Formula & Case & Method & Remark & ¹⁷O C_Q [MHz] \\
\hline
underdense amorphous InGaZnO$_4$ of density 5.53 g/cm³ & O atom (bonded to 2 In and 2 Zn at 2.05 to 2.15 Å), melt-quench model no. 5, without defects & HSE06 on r2SCAN geometries & such values missed their lab check; a learned potential made the glass & 2.11 \\